Calculated properties

formula, space group, system, theory, remark, result
tetragonal Al2 Au5 Zr1, No. 123, -, DFT-r2SCAN, -, crystallographic density D_x 13.52 g cm⁻³; formation energy with respect to competing phases 101 meV per atom; crystal binding energy relative to isolated atoms 4.12 eV atom⁻¹; electronic DOS g(E_F) 0.41 per eV per atom
ThGe2, Cmcm, (111) surface, DFT-r2SCAN, -, surface formation energy 0.94 J/m²
(110) full-Heusler Ni2ZrSn surface, -, treated as non-magnetic, DFT-PBE, -, surface formation energy 1.43 J/m²
Cs2Zn(CO3)2, I-42d, -, DFT-r2SCAN, -, total magnetic moment per atom 0.00 μB per atom
hexagonal Al6 Ho1 Th1, No. 187, -, DFT-r2SCAN, -, formation enthalpy -0.44 eV atom⁻¹
NaB5C, P4mm, -, DFT-r2SCAN, -, mean atomic volume 9.6 Å³ per atom
junction in Si obtained by diffusing P for 0.001 s at 1180 °C from a 32 nm surface layer at 1×10²¹ cm⁻³ into a substrate with 5×10¹⁸ cm⁻³ B, -, -, r²SCAN solubility by mass action in a pair-diffusion simulation, -, active surface dopant concentration N_s 27.7 10¹⁹ cm⁻³
"Ge, doped with 10^18.8 cm⁻³ Ga, grown at 900 °C with 10^−2.5 bar of hydrogen", -, -, VASP (PBEsol), "in holes, at the solubility limit", base-10 logarithm of the doping limit per cm³ 20.96
(013) orthorhombic H1 La2 Pt1 Rh1 surface, No. 38, -, r²SCAN+rVV10, perhaps lowered by a distortion, surface formation energy 1.25 J/m²
Cs2SnCl4, I4/mmm, -, DFT-HSE06, -, calculated bandgap energy 1.97 eV
monoclinic As6 Be4 Ca3 Zn2, No. 12, -, r²SCAN+rVV10, -, total magnetic moment per atom 0.00 μB per atom
orthorhombic SrSnO3, No. 62, "neutral vacancy on the oxygen sublattice (V_{O}), O-rich limit", DFT-r2SCAN, -, energy of formation 4.70 eV